DFT results

formula & case & theory & remark & result \\
\hline
OH-terminated α-cristobalite SiO2(101) with 4.9 OH nm⁻² as single silanols & reaction O-GaEt2* + NH2 → O-GaEt(CH2CH2)* + NH3 (hydrogen abstraction by a radical; following O-H* + GaEt3 → O-GaEt2* + C2H6; the grafted Ga is bonded to one O and one OH of the surface), 1.63 nm² surface cell & transition-state theory on r²SCAN+rVV10 & not checked against measurements; depends by tenths of an eV on whether the radical is hydrogen-bonded; depends on whether the radical takes a hydrogen bond & log10 of the rate of crossing the barrier in s⁻¹ (from the gas at 1 Torr, per free site, 400 °C) 4.8; log10 of the rate constant of crossing the barrier in s⁻¹ (from the adsorbed state, 100 °C) 10.3; log10 of the rate constant of crossing the barrier in s⁻¹ (from the adsorbed state, 200 °C) 10.5; log10 of the rate constant of crossing the barrier in s⁻¹ (from the adsorbed state, 300 °C) 10.6; log10 of the rate constant of crossing the barrier in s⁻¹ (from the adsorbed state, 400 °C) 10.7 \\
otherwise H-covered Ge(001)-2×1 & reaction GeH3SiH3(g) → GeH3* + SiH3* (dissociative adsorption) at the two atoms of one dimer (bare Ge and bare Ge), 2.56 nm² cell & transition-state theory on RPBE//r²SCAN+rVV10 & r2SCAN+rVV10 missed its lab check on barriers & log10 of the rate of crossing the barrier in s⁻¹ (from the gas at 1 Torr, per free site, 300 °C) -7.4; log10 of the rate of crossing the barrier in s⁻¹ (from the gas at 1 Torr, per free site, 400 °C) -6.1; log10 of the rate of crossing the barrier in s⁻¹ (from the gas at 1 Torr, per free site, 500 °C) -5.2 \\